Calculated properties

Cl4 K2 Ni1 (P4/mmm, No. 123) by r2SCAN+rVV10 → formation enthalpy -1.67 eV per atom
ordered Sc0.6In0.4N (R-3m, No. 166) by PBE+rVV10L (remark: doubtful: it includes the strain energy of another functional's geometry) → formation enthalpy -1.09 eV per atom
HfTi7Si8 (Pm), -1% uniaxial strain along [010] by PBEsol → cell volume per atom 14.7 Å3/atom
Co2 Mn1 Ni1 (P4mm, No. 99) by PBE → unscreened plasma frequency along c 3.681 eV, direction-averaged resistivity scaling figure of merit (ρ0λ) 7.305 10⁻¹⁶ Ω m², (ρλ)_ab 6.183 10⁻¹⁶ Ω m², ρ0 × λ (∥ c) 11.46 10⁻¹⁶ Ω m²